- vanadium aluminum carbide (V2AlC) (P63/mmc, #194), B in an interstitial position, most stable position, B coordination: 3 Al + 3 V: DFT (r2SCAN) (remark: rough, from a coarse k-mesh) Ω_rel 2.8 Å³
- diamond-cubic Ge (Fd-3m), Sb on Ge's site next to interstitial F, in its lowest form at each charge: DD-r2SCAN relaxation volume ΔV_rel of the 0 charge state 17.1 Å³, rate of change of formation energy with (001) in-plane biaxial tensile strain at charge 0 -103 meV/%, strain derivative of the defect formation energy under uniaxial tension along [110], charge state 0 -50 meV/%
- C-type yttrium oxide, Mn in an interstitial position, in the lowest-energy configuration along its migration path: DFT-PBEsol (remark: depends on the cell's size; a rival form or path lies close; not checked against measurements) charge-state +3 relaxation volume, Fermi level pinned to the valence band edge 13.4 Å³, charge-state +3 relaxation volume, Fermi level pinned to the conduction band edge 25.7 Å³
- osmium monosilicide (OsSi) (Pm-3m, #221), complex formed by C in an interstitial position and the Os vacancy: DFT (r2SCAN) ΔV_rel, 216-site supercell 4.3 Å³, minimum interatomic distance between the defect atom and Si 1.78 angstrom, d(C–vac) 2.12 angstrom, Bader charge on the C point-defect atom -2.06 e
- wurtzite GaN (P63mc), Be on Ga's site next to Ca on Ga's site, in its lowest form at each charge: DD-r2SCAN (remark: not checked against measurements) relaxation volume ΔV_rel of the 0 charge state 4.2 Å³, rate of change of formation energy with (001) in-plane biaxial tensile strain at charge 0 -86 meV/%, dE_f/dε for uniaxial stress ∥ [100] (ε > 0 in tension, q = 0, min. over orientations) -75 meV/%, dE_f/dε for uniaxial stress ∥ [100] (ε > 0 in tension, q = 0, max. over orientations) 47 meV/%
- α-alumina, complex formed by Zn at the Al position and the Al vacancy, lowest formation energy configuration for each q: DFT (r2SCAN) (remark: the spin is unsure; not checked against measurements) charge-state -1 relaxation volume, Fermi level pinned to the valence band edge 7.6 Å³, charge-state -1 relaxation volume, Fermi level pinned to the conduction band edge -0.4 Å³
- zirconium carbide (ZrC) (Fm-3m, #225), O in an interstitial position, energetically most favorable site, O dislodges C and takes its place, 6 Zr and 1 C around O, host C moved off regular sites: DFT (r2SCAN) (remark: rough, from a coarse k-mesh) Ω_rel 9.6 Å³
- bixbyite scandium oxide, complex formed by N at the O position and H in an interstitial position, lowest formation energy configuration for each q: DFT (r2SCAN) (remark: not checked against measurements) relaxation volume ΔV_rel of the 0 charge state 3.3 Å³, biaxial strain coefficient of the defect formation energy ((001) plane, tensile positive), lowest value over all orientations, charge state 0 -55 meV/%, biaxial strain coefficient of the defect formation energy ((001) plane, tensile positive), highest value over all orientations, charge state 0 -22 meV/%, dE_f/dε for uniaxial stress ∥ [110] (ε > 0 in tension, q = 0, min. over orientations) -39 meV/%, dE_f/dε for uniaxial stress ∥ [110] (ε > 0 in tension, q = 0, max. over orientations) 3 meV/%